Simulation summary

At the isotropic Eliashberg theory in PBEsol level, Sc2BeZn3 (space group R-3m, No. 166) shows a T_c (isotropic Migdal–Eliashberg) of 1.9 K.
According to r2SCAN+rVV10, CaSiI4 (space group P21/m, No. 11) has a formation energy of -0.94 eV/atom.
According to r2SCAN meta-GGA, AcB2C2 (space group P4/mbm) has an atomic volume of 12.5 Å3/atom.
At the HSE06 hybrid DFT level, Bi2CdS4 (space group C2/m, No. 12) shows a computed smallest direct band-gap energy E_g,dir of 2.18 eV.
According to G0W0@r2SCAN (with r2SCAN's spin-orbit coupling added), CsAuTe (space group Pmma) has a computed lowest direct energy gap at the G0W0 level including spin–orbit interaction of 2.25 eV and a computed G0W0+SOC direct–fundamental gap difference of 0.00 eV.
According to r2SCAN meta-GGA, ilmenite-type CuVO3 (space group R-3, No. 148) has a computed band-gap energy of 0.71 eV.
At the r2SCAN+rVV10 level, Na2Sc2Sb2O (space group I4/mmm, No. 139) shows an atomic volume of 22.2 Å3/atom.
According to r2SCAN meta-GGA, PbGeTeO6 (space group P312, No. 149) has a shear modulus of 53 GPa and an E of 138 GPa.
According to HSE06 hybrid DFT, CdSbS2Br (space group C2/m, No. 12) has a computed smallest direct band-gap energy E_g,dir of 2.36 eV.
At the r2SCAN meta-GGA level, Pd6SnPo2 (space group I4mm, No. 107) shows a formation energy of -0.35 eV/atom.
At the HSE06 hybrid DFT level, chromatite (CaCrO4) shows a computed band-gap energy of 3.70 eV.
According to r2SCAN meta-GGA, Cs2Te3 (space group Cmc21) has an ε_inf of 6.44, a lowest zone-center optical phonon frequency of 29 cm^-1, a frequency of the highest optical mode at the Γ point (LO–TO splitting included) of 168 cm^-1 and a mean infrared-active phonon frequency of 56 cm^-1.